[LAK on r2SCAN geometries] InGaZnO4 (amorphous, low density, 4.75 g/cm³), O atom (bonded to 1 Ga and 2 Zn; 3.71 Å from the defect) at an O vacancy (charge 0; the missing O was bonded to 1 In, 1 Ga and 1 Zn; nearest metals In at 1.5 Å, Zn at 1.7 Å, Ga at 2.7 Å, Zn at 2.9 Å and Zn at 3.5 Å) (remark: such values missed their lab check; a learned potential made the glass; includes a lasting rearrangement of the glass): quadrupole coupling C_Q of ¹⁷O = 4.55 MHz